DFT results

Q: What does MACE-MPA-0 (machine-learned potential) give for Ga5P2As3 (space group Cm) (remark: without LO-TO splitting)?
A: The top zone-centre optical mode is 345 cm⁻¹.

Task: estimate the r2SCAN+rVV10 result for a two-dimensional (2D) nanosheet of SnGeS2Se2 (space group Pm) (2-layer) (remark: doubtful).
Answer: electron affinity (EA) 6.00 eV